Simulation summary

| Crystal | Theory | Shortest bond between an Si atom of the adsorbate and an Si atom of the surface [Å] | d_min(Si–Ti), adsorbate Si to surface Ti [Å] | d_min(H–Ti), adsorbate H to surface Ti [Å] | Intramolecular Br–Si bond length of the adsorbed species [Å] | Intramolecular Si–H bond length of the adsorbed species [Å] |
|---|---|---|---|---|---|---|
| SiHBr₂/TiSi₂(021) adsorption system (C49 phase, Si outermost layer, axes ordered a < c < b) | rev-vdW-DF2 | 2.30 | 2.87 | 1.97 | 2.23 | 1.56 |